Calculated properties

Formula	Space group	System	Method	Remark	Result
rhombohedral SrNiPdSi	R3m, rhombohedral	-	r²SCAN-L	-	density of states within about 0.2 eV of the Fermi energy 0.556 states/eV per atom; mean Fermi velocity ⟨vF⟩ 5.771 10⁵ m/s
cubic Mg₂Sc₆O	Fm-3m, cubic	-	LDA	-	density of states within about 0.2 eV of the Fermi energy 1.139 states/eV per atom
tetragonal Cr₃P₂	P4/mbm, tetragonal	-	PBEsol	-	density of states within about 0.2 eV of the Fermi energy 1.111 states/eV per atom; spin polarization around the Fermi energy 29.31 %; maximum local spin moment 1.058 μ_B
tetragonal ordered Sn₀.₇₅Ge₀.₂₅	I-42d, tetragonal	-	LAK	-	density of states within about 0.2 eV of the Fermi energy 0.475 states/eV per atom
rhombohedral NbSnS₂Se₂	R3m, rhombohedral	under an applied pressure of 3 GPa	HSE06	-	density of states within about 0.2 eV of the Fermi energy 0.424 states/eV per atom
CuFeBi	P4/nmm	+1.6% uniaxial strain along [001]	PBEsol	-	density of states within about 0.2 eV of the Fermi energy 0.404 states/eV per atom; spin polarization around the Fermi energy -7.80 %; maximum local spin moment 2.485 μ_B; orbital magnetic moment of the most magnetic element 0.116 μ_B; strain energy per atom 0.890 meV/atom; uniaxial stress σ (positive in tension) 1.151 GPa
hexagonal Co₆BGe₂	P-62m, hexagonal	-	PBEsol	-	density of states within about 0.2 eV of the Fermi energy 1.076 states/eV per atom; spin polarization around the Fermi energy -48.07 %; maximum local spin moment 1.026 μ_B
trigonal ZnSbAs	P3m1, trigonal	-	PBEsol	-	density of states within about 0.2 eV of the Fermi energy 0.378 states/eV per atom; arithmetic mean of the Voigt and Reuss shear moduli 32.91 GPa; E_Hill 85.17 GPa; C11 114.5 GPa; C12 40.28 GPa; C13 54.82 GPa
Fe2NiAl2B2	Cmmm	-	PBEsol	-	density of states within about 0.2 eV of the Fermi energy 0.497 states/eV per atom; spin polarization around the Fermi energy -9.67 %; maximum local spin moment 0.956 μ_B
rhombohedral Ta₂V₃W	R-3m, rhombohedral	(11-20) biaxial strain, ε∥ = +2%, ε⊥ = 0	LDA	doubtful: the average over energy may be far from the value at the Fermi level itself, and can even change the other way	density of states within about 0.2 eV of the Fermi energy 0.580 states/eV per atom
monoclinic CrTi₂NbN₄	C2/m, monoclinic	-	OFR2	-	density of states within about 0.2 eV of the Fermi energy 0.616 states/eV per atom; spin polarization around the Fermi energy 19.13 %; maximum local spin moment 1.843 μ_B
rhombohedral ordered Mg₀.₂₅Hg₀.₇₅S₀.₅Se₀.₅	R-3m, rhombohedral	constrained to the MgPb₃S₂Se₂ lattice	LDA	-	density of states within about 0.2 eV of the Fermi energy 0.522 states/eV per atom
tetragonal Ru₈Ga	I4/mmm, tetragonal	constrained to the Co₈Ga lattice	GAM	-	density of states within about 0.2 eV of the Fermi energy 0.722 states/eV per atom
triclinic Ta₂AgO₆	P-1, triclinic	-	r²SCAN	doubtful: a missing or small moment may come from starting with too little spin, or none	density of states within about 0.2 eV of the Fermi energy 0.293 states/eV per atom
trigonal NbMoSnC	P-3m1, trigonal	-	rev-vdW-DF2	-	density of states within about 0.2 eV of the Fermi energy 0.578 states/eV per atom
monoclinic SnBiTe₃	P2₁/m, monoclinic	-	PBEsol	-	density of states within about 0.2 eV of the Fermi energy 0.401 states/eV per atom
tetragonal Mg₃Y₄Ga	P4/mmm, tetragonal	-	r²SCAN-L	-	density of states within about 0.2 eV of the Fermi energy 0.937 states/eV per atom
rhombohedral Sc₄PdPt₂Ga	R-3m, rhombohedral	-	r²SCAN-L	-	density of states within about 0.2 eV of the Fermi energy 0.566 states/eV per atom
cubic Fe₇Cu	Fm-3m, cubic	-	r²SCAN	doubtful: the average over energy may be far from the value at the Fermi level itself, and can even change the other way	density of states within about 0.2 eV of the Fermi energy 0.839 states/eV per atom
tetragonal Ta₄Fe₅Ge	P4/mmm, tetragonal	constrained to the V₄Fe₅Ge lattice	r²SCAN	-	density of states within about 0.2 eV of the Fermi energy 0.540 states/eV per atom; spin polarization around the Fermi energy 63.60 %; maximum local spin moment 1.346 μ_B
orthorhombic TiGe₃	Cmcm, orthorhombic	-	WC	-	density of states within about 0.2 eV of the Fermi energy 0.398 states/eV per atom
tetragonal CuGeP₂	I-42d, tetragonal	-	r²SCAN	-	density of states within about 0.2 eV of the Fermi energy 0.491 states/eV per atom
hexagonal Ta₆AlGaP	P-6, hexagonal	-	WC	-	density of states within about 0.2 eV of the Fermi energy 0.542 states/eV per atom
cubic Pd₃CuO	Pm-3m, cubic	-	WC	-	density of states within about 0.2 eV of the Fermi energy 0.556 states/eV per atom; arithmetic mean of the Voigt and Reuss shear moduli 23.39 GPa; E_Hill 67.06 GPa; C11 256.6 GPa; C12 124.3 GPa; C44 9.58 GPa